Computed values

We ran HSEsol on defect chalcopyrite ZnGa2Te4 [I-4] and found that its volume per atom is 29.6 Å³ per atom. When trigonal Ni₄O₉Ta₂ [P-3c1] is calculated with r²SCAN+U (remark: without scattering by spins), the lattice thermal conductivity along the a axis at 600 K from the Boltzmann transport equation with r2SCAN+U is 4.04 W m-1 K-1, the b-axis lattice thermal conductivity κl at T = 600 K from Boltzmann transport theory at the r²SCAN+U level is 4.04 W m-1 K-1, the r²SCAN+U Boltzmann transport lattice thermal conductivity κ_lat along [001] at 600 K is 3.87 W m-1 K-1, the lattice thermal conductivity along the most conductive direction at 600 K (BTE, r2SCAN+U) is 4.04 W m-1 K-1 and the r2SCAN+U BTE mean phonon thermal conductivity at 600 K neglecting phonon-isotope scattering is 4.00 W m-1 K-1. We ran r²SCAN+rVV10 on tetragonal O₁₀Sn₄Ti [P-42₁m] and found that its volume per atom is 11.7 Å³ per atom. We ran DFT-HSE06 on Mg2PbSiP4 [I-4] and found that its computed Eg^dir is 1.99 eV. We ran r²SCAN+rVV10 on rhombohedral Bi₆O₁₂Ta [R-3] and found that its ΔHf is -1.64 eV per atom. When monoclinic Cd₂HgS₃ [Cc] (temperature: 300, bands: hse06, carriers: electrons, doping: 18) is calculated with strained cells' stresses (r²SCAN), the longitudinal modulus CL as entered in AMSET is 81 GPa. We ran r²SCANh on orthorhombic ErNaO₆Ti₂ [Pmn2₁] and found that its electronic dielectric constant is 5.12, its wavenumber of the lowest optical phonon at the Γ point is 100 1/cm and its wavenumber of the highest vibrational mode at the Brillouin zone center with TO–LO splitting is 833 1/cm. We ran DFT-r2SCAN on orthorhombic MnNi₅ [Cmmm] and found that its shear modulus G is 100 GPa and its Young's modulus is 256 GPa. When rhombohedral N₂YZr [R-3m] is calculated with phonons alone in r²SCAN, at 300 K, the conduction-electron mean free path at 300 K calculated with r2SCAN plus any correction for spin-orbit interaction is 9.0 nm and the resistivity due to electron-phonon scattering at 300 K is 13.77 μΩ cm. We ran DFT-r2SCAN on cubic CGa₂Mn₆ [Fm-3m] and found that its highest magnetic moment on any atom is 3.04 Bohr magnetons, its magnetic polarization J is 0.00 T, its abs(P(EF)) is 0.00 % and its min(E_non-FM) − EFM is -51 meV per magnetic atom. When Ba3Sc2O6 [I4/mmm] is calculated with DFT-HSE06, the a-axis lattice thermal conductivity at 300 K (BTE, HSE06) is 4.56 W m-1 K-1, the lattice thermal conductivity along the b axis at 300 K from the Boltzmann transport equation with HSE06 is 4.56 W m-1 K-1, the c-axis κl at T = 300 K obtained by solving the BTE at the HSE06 level is 2.77 W m-1 K-1, the Λ at κ_cum/κL = 0.5 (HSE06 phonon BTE, 300 K) is 12.4 nm, the directionally averaged lattice thermal conductivity κL of the isotopically pure crystal at 300 K from the HSE06 phonon BTE is 3.97 W m-1 K-1 and the relative contribution of four-phonon processes to the scattering of heat-carrying modes at 300 K, from the Boltzmann transport equation with HSE06 is 11.5 %. When tetragonal thorium monoselenide [P4/nmm] is calculated with DFT-r2SCAN, the magnetic moment per atom is 0.00 μB per atom. When tetragonal Co₃Fe₁₃ [P4/mmm] is calculated with DFT-PBEsol, the average phonon-limited current spin polarization is 62 %, the max. current spin polarization P_max over all directions (e–ph scattering only) is 63 %, the magnitude of the mean spin polarization P of the phonon-limited conductivity is 62 % and the e-ph-limited resistivity at 300 K, minimised over current direction is 6.72 μΩ cm. When orthorhombic Sn₃Te₄ [Cmmm] is calculated with DFT-r2SCAN, the magnetic moment per atom is 0.00 μB per atom. When trigonal Al₂CS [P-3m1] (carriers: holes) is calculated with PBEsol, with the gap widened to HSE06's, the high-frequency dielectric constant with the band gap corrected to the HSE06 value is 5.1 and the total (electronic + ionic) dielectric constant with the gap shifted to that of HSE06 is 7.8. We ran DFT-PBEsol on tetragonal Mn₂Pd₉Sc [P4/mmm] and found that its max. current spin polarization P_max over all directions (e–ph scattering only) is 0.00 %, its magnitude of the mean spin polarization P of the phonon-limited conductivity is 0.00 % and its e-ph-limited resistivity at 300 K, minimised over current direction is 14.37 μΩ cm. We ran r²SCAN+rVV10 on AgSnSe2 [I41/amd] and found that its magnetic moment per atom is 0.00 μB per atom. When GaCrSe3 [Pnma] is calculated with DFT-r2SCAN, the B0 is 36 GPa. When Ba3Si6O9N4 [P3] is calculated with DFT-HSE06, the computed Eg^dir is 6.33 eV and the computed electronic band gap Eg with SOC included is 6.05 eV. We ran DFT-r2SCAN on a monoclinic Hf₃O₈Sn(11-1) slab [P2] and found that its E_surf is 1.53 J/m2. When an orthorhombic Bi₂Ca₃O(021) slab [Cmcm] is calculated with r²SCAN+rVV10, the work function φ is 3.94 eV. We ran DFT-r2SCAN on the (121) surface of RhCu4 [I4/m] and found that its work function φ is 4.90 eV. When TiSnO4 [Cmmm] is calculated with HSE06 with independent particles, the Abbe number from the HSE06 band structure is 25.1, the independent-particle optical dielectric constant from the HSE06 band structure is 4.43 and the α_HSE06(193 nm) is 54.15 per μm. We ran DFT-HSE06 on ν-dysprosium borate (remark: 4f levels left out) and found that its computed energy band gap is 7.28 eV.